MACE-MPA-0 (machine-learned potential) gives tetragonal Ta5Cr (P4/mmm) a C44 of 48.27 GPa, a Poisson's ratio from the Hill-averaged bulk and shear moduli of 0.384, a polycrystalline longitudinal sound velocity of 4.381 km/s, a polycrystalline transverse sound velocity of 1.899 km/s and a ΘD (elastic) of 247.7 K.

Stillinger-Weber (force field) gives Cd2HgZn3Se6 (P3m1) a C44 of 21.62 GPa, a Poisson's ratio from the Hill-averaged bulk and shear moduli of 0.302, a polycrystalline longitudinal sound velocity of 3.993 km/s, a polycrystalline transverse sound velocity of 2.125 km/s and a ΘD (elastic) of 241.3 K.

PET-MAD-S 1.6 (machine-learned potential) predicts that tetragonal Rh2PdSn (I4/mmm) has a C44 of 102.7 GPa, a Poisson's ratio from the Hill-averaged bulk and shear moduli of 0.353, a polycrystalline longitudinal sound velocity of 4.632 km/s, a polycrystalline transverse sound velocity of 2.206 km/s and a ΘD (elastic) of 296.9 K.

MACE-MPA-0 (machine-learned potential) predicts that tetragonal HfRh2Cu (P4/mmm) has a C44 of 111.1 GPa, a Poisson's ratio from the Hill-averaged bulk and shear moduli of 0.299, a polycrystalline longitudinal sound velocity of 5.221 km/s, a polycrystalline transverse sound velocity of 2.794 km/s and a ΘD (elastic) of 377.7 K.

MACE-MPA-0 (machine-learned potential) gives tetragonal Sc4Co (I4/m) a C44 of 25.30 GPa, a Poisson's ratio from the Hill-averaged bulk and shear moduli of 0.335, a polycrystalline longitudinal sound velocity of 4.705 km/s, a polycrystalline transverse sound velocity of 2.345 km/s and a ΘD (elastic) of 284.3 K.

PET-MAD-S 1.6 (machine-learned potential) gives LuSc2InN (P4/mmm) a C44 of 71.49 GPa, a Poisson's ratio from the Hill-averaged bulk and shear moduli of 0.212, a polycrystalline longitudinal sound velocity of 5.141 km/s, a polycrystalline transverse sound velocity of 3.109 km/s and a ΘD (elastic) of 386.0 K.

SevenNet-l3i5 (machine-learned potential) gives rhombohedral ZnGeIn4O8 (R3m) a C44 of 38.17 GPa, a Poisson's ratio from the Hill-averaged bulk and shear moduli of 0.352, a polycrystalline longitudinal sound velocity of 5.417 km/s, a polycrystalline transverse sound velocity of 2.590 km/s and a ΘD (elastic) of 361.8 K.

PET-OMat-S (machine-learned potential) predicts that tetragonal K2CrH5 (P4/mmm) (remark: not the ground state) has a C44 of 12.02 GPa, a maximum phonon frequency at Γ (simulation cell) of 1505 cm-1, a Poisson's ratio from the Hill-averaged bulk and shear moduli of 0.229, a polycrystalline longitudinal sound velocity of 4.632 km/s, a polycrystalline transverse sound velocity of 2.747 km/s and a ΘD (elastic) of 357.4 K.

PET-OMat-S (machine-learned potential) gives Ti2HfZn (I4/mmm) a C44 of 54.32 GPa, a Poisson's ratio from the Hill-averaged bulk and shear moduli of 0.317, a polycrystalline longitudinal sound velocity of 4.432 km/s, a polycrystalline transverse sound velocity of 2.295 km/s and a ΘD (elastic) of 294.1 K.

DFT-PBEsol gives rhombohedral Ge4TeSe3 (R3m) a C44 of 36.91 GPa, a maximum phonon frequency at Γ (simulation cell) of 144.0 cm-1, a mixing enthalpy with respect to R3m GeTe and R3m GeSe of 23.25 meV atom⁻¹, a Poisson's ratio from the Hill-averaged bulk and shear moduli of 0.228, a polycrystalline longitudinal sound velocity of 3.766 km/s and a polycrystalline transverse sound velocity of 2.235 km/s.

SevenNet-l3i5 (machine-learned potential) gives NiLuZn (P-62m) a C44 of 33.78 GPa, a Poisson's ratio from the Hill-averaged bulk and shear moduli of 0.414, a polycrystalline longitudinal sound velocity of 3.421 km/s, a polycrystalline transverse sound velocity of 1.311 km/s and a ΘD (elastic) of 171.3 K.

PET-OMAD-S (machine-learned potential) predicts that rhombohedral Cd3Mg2STe4 (R3m) has a C44 of 10.98 GPa, a Poisson's ratio from the Hill-averaged bulk and shear moduli of 0.357, a polycrystalline longitudinal sound velocity of 3.438 km/s, a polycrystalline transverse sound velocity of 1.620 km/s and a ΘD (elastic) of 171.5 K.